First-principles data

crystal  symmetry  case  functional  remark  result
gaseous Fe(CO)4(N2)  -  name: tetracarbonyl(dinitrogen)iron  binary-encounter-Bethe (BEB) theory on Hartree-Fock orbitals with an ωB97M-V threshold  not checked against measurements; its ionization threshold is unsure  50 eV total electron ionisation (EI) cross-section 12.9 Å²; 70 eV total electron ionisation (EI) cross-section 14.9 Å²; 100 eV total electron ionisation (EI) cross-section 15.7 Å²; 200 eV total electron ionisation (EI) cross-section 14.0 Å²; 500 eV total electron ionisation (EI) cross-section 9.11 Å²; 1000 eV total electron ionisation (EI) cross-section 5.76 Å²
alpha-quartz silicon(IV) oxide  -  complex of S substituting for O and Hf substituting for Si (SO–HfSi), charge -1, spin 1/2, about C1 symmetry, nucleus: Hf with 3 O at 1.94 to 1.97 Å and 1 S at 2.42 Å, part of the defect and with the most spin  HSE06  hardly checked against measurements for such a metal; this charge is never the stable one; the orbital term is left out, and may be large; the isotropic part lacks core polarization  ¹⁷⁷Hf principal hyperfine coupling constant (smallest in magnitude) 256 MHz; intermediate-magnitude principal value of the ¹⁷⁷Hf hyperfine tensor 267 MHz; largest-magnitude principal value of the ¹⁷⁷Hf hyperfine tensor 309 MHz
alpha-aluminum(III) oxide  -  complex of a vacant Al site and Hf substituting for Al (VAl–HfAl), charge -1, spin 1/2, about C1 symmetry, nucleus: Al with 6 O at 1.84 to 1.99 Å, 1.99 Å from the atom with the most spin  HSE06  the isotropic part lacks core polarization  smallest-magnitude principal value of the ²⁷Al hyperfine tensor -10.1 MHz; intermediate-magnitude principal value of the ²⁷Al hyperfine tensor -12.9 MHz; ²⁷Al principal hyperfine constant A_ii (largest in magnitude) -13.1 MHz
amorphous silicon oxycarbide with 9% C and no H (modelled as Si42C10O64)  -  reaction Si-C + HBr → Si-Br + H-C of one molecule with one Si-C bond, at one 1.89 Å bond picked as typical, with the attacked Si bonded to 2 O and 2 C, and the leaving C to 4 Si at angles of 82°, 112° and 120° to the bond  r²SCAN on r²SCAN+rVV10 geometries  barely checked against measurements; the glass is a bond-switching model; probably about 0.2 eV too low, to judge by coupled cluster on molecules  E_TS (vs. free gas + empty glass) 3.26 eV; energy barrier relative to the most stable pre-reaction complex at the bond 3.42 eV
a parallel bilayer of CdI2-type ZnBr2 on ZrSe2 in AbC BcA stacking  -  sites lettered from the bottom, anions in capitals, strained to a common lattice  rev-vdW-DF2  not checked against measurements; sensitive to the choice of valence shells  relative energy with respect to AbC AbC stacking 13.59 meV per unit cell; interlayer spacing d (between the facing atomic planes) 3.214 angstrom
GaAs(100)-(2×2), ending in As-S pairs  -  band of the As-S stretch of S bonded to As and two Ga (one mode per cell), slab model with a cell area of 1.3 nm²  r²SCAN+rVV10  -  average length of the stretching bonds 2.358 angstrom; Cartesian spring constant between the bonded atoms along the internuclear axis 5.8 eV/Å²
non-crystalline In-Zn oxide of metal composition In:Zn = 2:1  -  O atom (bonded to 2 In and 2 Zn; 3.04 Å from the defect) at an O vacancy (charge +2; the missing O was bonded to 3 In; nearest metals In at 2.3 Å, In at 2.7 Å, In at 2.8 Å, Zn at 2.9 Å and Zn at 3.0 Å)  r²SCAN  not checked against measurements; a learned potential made the glass; includes a lasting rearrangement of the glass; without the cell's charged background, about 0.2 eV higher per unit of positive charge; with the core hole its sign may differ  O 1s binding energy shift in the initial-state approximation, relative to the O mean in the pristine film 0.29 eV; ΔE_B(O 1s, initial state) with respect to the same site in the defect-free cell 0.17 eV
(0001) face of ruthenium with 25% of its hcp hollows filled by oxygen in a 2×2 superstructure  -  C atom (bonded to 2 H and 2 C; one of 2 alike) of intact adsorbed (benzene)(1,3-cyclohexadiene)ruthenium, surface coverage 0.99 nm⁻²  r²SCAN ΔSCF on r²SCAN+rVV10 geometries  not checked against measurements; partly dissociated, with a bond stretched by over 18%; at best metastable, as a reacted form is lower  core-level C 1s binding-energy shift (relative to C bonded to 2 H and 2 C in gaseous Ru(C6H6)(chd), after adding the adsorbate-free surface's work function) 0.04 eV; initial-state part of the C 1s shift (relative to C bonded to 2 H and 2 C in gaseous Ru(C6H6)(chd), after adding the adsorbate-free surface's work function) 1.58 eV
gaseous Hf(OMe)4(thf)  -  name: tetramethoxo(tetrahydrofuran)hafnium  ωB97M-V without VV10//ωB97X-D3(BJ)  -  permanent electric dipole moment 2.58 D
pristine monoclinic ZrO2(-111)  -  surface Zr atom (bonded to 6 O, and to Cl of the adsorbate; 1.1 Å below the adsorbate-free surface's top heavy atom; one of 2 alike) beside intact adsorbed AlCl3, surface coverage 0.75 nm⁻²  r²SCAN on r²SCAN+rVV10 geometries  at best metastable, as a reacted form is lower  Zr Bader charge (ground state) 2.65 e; Bader charge of Zr with the core hole (hole charge included) 2.68 e
a single B adatom on Rh(111)  -  -  PBEsol  -  shortest adatom–Rh bond length at the saddle point of the hop with the lowest activation energy 1.89 angstrom; z_TS − z_top(clean) for the lowest-barrier hop 1.20 angstrom; Bader charge at the saddle point for the most favorable hop 0.44 e; magnitude of the adatom's Hirshfeld spin moment at the transition state of the lowest-barrier hop 0.00 Bohr magnetons
HfO2  Pca21  C on O's site next to Mg on Hf's site, charge +2, at a 3-fold site of O, C1 symmetry, local vibrational mode: the 2nd highest of 3, mainly a stretch of O-C  HSE06 at r²SCAN's lattice  its lab check passed, but had no case like this  harmonic vibrational wavenumber 1255 1/cm
W at the CSL interface of Ir(111) with two graphene layers  -  solute coverage of one atom per 0.83 nm², surface unit cells matched 13:16, relative rotation 13.9°, -0.5% and -0.5% strain on graphene  rev-vdW-DF2  not checked against measurements; an idealized interface, with no sites tried inside the graphene  impurity segregation energy from substitutional solution in bulk iridium, energetically most favourable site (negative if bound) -0.36 eV
amorphous Zr2Al2O7  -  reaction Al-O + H2 → Al-H + H-O of one molecule with one Al-O bond, at one 1.86 Å bond picked for a low transition state, with the attacked Al bonded to 5 O, and the leaving O to 2 Al and 2 Zr at angles of 90°, 132° and 140° to the bond  r²SCAN+rVV10  not checked against measurements; a learned potential made the glass; the search is unsure in glasses with a metal  energy of the molecular precursor state relative to the gas-phase molecule plus the empty glass 0.94 eV
β-Si3N4(0001) with 6.0 NH2 and 6.0 NH per nm²  -  reaction N-H* + N-B(NH2)2* → (N)2B(NH2)* + NH3 (condensation; following N-H* + BCl3 → N-BCl2* + HCl and then N-BCl2* + NH3 → N-BCl(NH2)* + HCl and then N-BCl(NH2)* + NH3 → N-B(NH2)2* + HCl; the grafted B is bonded to one NH of the surface), 1.50 nm² cell  HSE06-D3(BJ)//r²SCAN+rVV10  the saddle covers only part of the step  calculated thin-slab band gap including surface states at the transition state 3.80 eV
bare (0001)-oriented titanium surface  -  Co atom (in C6H5CoO; bonded to 6 C, and to 3 Ti of the surface) of the adsorbed product of the step CoCp(CO)2 → Co(C5H5)(CO)* + CO*, surface coverage 0.84 nm⁻²  r²SCAN ΔSCF on r²SCAN+rVV10 geometries  not checked against measurements; the product may have lower forms; less sure for a transition metal in a compound  core-level Co 2p3/2 binding-energy shift (relative to Co bonded to 7 C in gaseous CoCp(CO)2, after adding the adsorbate-free surface's work function) -3.29 eV; initial-state part of the Co 2p3/2 shift (relative to Co bonded to 7 C in gaseous CoCp(CO)2, after adding the adsorbate-free surface's work function) -0.07 eV; final-state (screening) part of the Co 2p3/2 shift (relative to Co bonded to 7 C in gaseous CoCp(CO)2, after adding the adsorbate-free surface's work function) -3.22 eV
O on C's site with added H near the interface of nitrided SiO2 on the polar faces of 4H-SiC  -  6.8 Å into 4H-SiC from interface 1, Si face (0001) of 4H-SiC against nitrided SiO2  HISS  one site in one model; the passivant doesn't stay bonded at the defect; not checked against measurements  energy of the passivation reaction with atoms taken from or returned to H2 molecules, for a Fermi level in the middle of the 4H-SiC band gap (negative when exothermic) 0.48 eV
non-crystalline Ga-Zn oxide of metal composition Ga:Zn = 1:5  -  O atom (bonded to 2 Ga and 2 Zn; to 2 Ga and 1 Zn without the defect; 3.85 Å from the defect) at an O vacancy with one H 2.3 Å away (charge -1; as H on metal; the missing O was bonded to 2 Ga and 1 Zn; the metals nearest to the vacant site are Ga at 1.6 Å, Ga at 1.8 Å, Zn at 2.5 Å, Zn at 2.9 Å and Zn at 3.3 Å)  LAK on r²SCAN geometries  such values missed their lab check; a learned potential made the glass; metals trap two of the electrons, and in HSE06 such forms are almost never as stable as charge +1; the sign means little, as η is near 1  ¹⁷O C_Q 4.39 MHz
bilayer of H-MoSTe (Te-Mo-S from the bottom) on H-MoSTe (S-Mo-Te from the bottom) in AbA BaB stacking  -  stacking listed bottom to top, anions in uppercase  r²SCAN+rVV10  not checked against measurements  interlayer spacing d (between the facing atomic planes) 3.628 angstrom; interlayer shear phonon frequency with the layers treated as rigid 18.8 1/cm; rigid-layer LBM frequency 28.2 1/cm
4-layer GaSe with AbbA BccB CbbC BccB stacking  -  stacking listed bottom to top, anions in uppercase  HSE06 on r²SCAN+rVV10 geometries  not checked against measurements  calculated band-gap energy 2.1 eV
a single Au adatom on Ta(110) under 3% of biaxial compression  -  -  transition-state theory on RPBE with r²SCAN+rVV10's prefactor  not checked against measurements  Γ_hop per path in the easiest direction at 25 °C 1.4e+06 s⁻¹; Γ_hop per path in the easiest direction at 100 °C 2e+07 s⁻¹; Γ_hop per path in the easiest direction at 250 °C 4.3e+08 s⁻¹; Γ_hop per path in the easiest direction at 400 °C 2.4e+09 s⁻¹
amorphous In-Ga-Zn oxide (In:Ga:Zn = 1:3:2)  -  13 O atoms (those within 4 Å of the defect) at an O vacancy (charge 0; the missing O was bonded to 2 Ga and 2 Zn; nearest metals Zn at 1.5 Å, Ga at 1.5 Å, Zn at 2.3 Å, Ga at 2.3 Å and Ga at 3.5 Å)  r²SCAN  not checked against measurements; a learned potential made the glass  initial-state ⟨E_B(defect) − E_B(no defect)⟩ for the O 1s level of the same atoms -0.04 eV
Si(111), with one OH on each top Si atom  -  etch step (*Si)3Si(OH) + HCl(g) → (*Si)2SiCl(OH) + *SiH (HCl breaking the Si-Si back bond), 1.15 nm² cell  r²SCAN+rVV10  this method missed its lab check on barriers; a higher saddle may lie on the way; a lower path may exist; the saddle covers only a later part of the step  barrier height ΔE‡ above the adsorbed pre-reaction complex 1.44 eV; TS energy relative to isolated reactants 0.87 eV
aqueous [Ce(C6H5O3)(H2O)6]²⁺  -  dodecahedral, doublet, ligand bound by 1 carbonyl O and 1 phenolic O; ligand, in any protonation state: maltolate  ωB97M-V/SMD//B3LYP-D4 with no outer waters  -  HOMO level -8.316 eV; energy of the lowest unoccupied molecular orbital (which may be diffuse) 0.259 eV; ΔE_solv (continuum model) -851.5 kJ mol⁻¹; magnitude of the dipole moment with the center of mass as origin 14.07 D